| Compound | Space group | Case | Method | Result | expt. |
|---|---|---|---|---|---|
| P1 Pd1 S1 | Pbcn, #60 | - | r2SCAN+rVV10 | density 5.18 g/cm³; energy above competing phases -60 meV/atom; cohesive energy 4.20 eV/atom | density = 5.23 g/cm³ (single crystal, from lattice constants, X-ray diffraction) |
| BaRh2Si2 | P21/c | - | r2SCAN | density 6.49 g/cm³; energy above competing phases -111 meV/atom; cohesive energy 5.41 eV/atom; states at Fermi level 0.32 per eV per atom | - |
| Ba8 O23 Zr8 | P4/mmm, #123 | spin polarization neglected | r2SCAN | density 6.13 g/cm³; cohesive energy 6.77 eV/atom | - |
| Nb1 Sb2 Th2 Zr1 | Immm, #71 | - | PBEsol | density 9.75 g/cm³; energy above competing phases 55 meV/atom; states at Fermi level 0.72 per eV per atom | - |
| Dy1 Mn1 Si1 | Pnma, #62 | - | r2SCAN | density 7.17 g/cm³; energy above competing phases -4 meV/atom; states at Fermi level 0.73 per eV per atom | - |
| Mo1 O5 Zr1 | Pnma, #62 | - | r2SCAN+rVV10 | density 3.30 g/cm³; energy above competing phases 73 meV/atom; cohesive energy 6.50 eV/atom | - |
| Ba2 F1 P1 | Pnma, #62 | - | r2SCAN | density 4.30 g/cm³; energy above competing phases 60 meV/atom; cohesive energy 4.37 eV/atom | - |
| Ag1 Ba1 Ta1 | Cmmm, #65 | - | r2SCAN | density 7.74 g/cm³; energy above competing phases 88 meV/atom; cohesive energy 4.38 eV/atom; states at Fermi level 0.84 per eV per atom | - |
| Ag3 Al1 Ge2 | Pmma, #51 | - | r2SCAN | density 7.27 g/cm³; energy above competing phases 49 meV/atom; cohesive energy 3.32 eV/atom; states at Fermi level 0.21 per eV per atom | - |
| Sc2SbTe5 | Pm | - | r2SCAN+rVV10 | density 5.65 g/cm³; energy above competing phases 26 meV/atom; cohesive energy 3.88 eV/atom | - |
| Ca2PtGeP4 | P2/c | - | r2SCAN | density 4.72 g/cm³; energy above competing phases 78 meV/atom; cohesive energy 4.29 eV/atom; states at Fermi level 0.10 per eV per atom | - |
| B2 Mo1 O6 | Pmn21, #31 | - | r2SCAN | density 2.98 g/cm³; energy above competing phases 61 meV/atom; cohesive energy 6.17 eV/atom | - |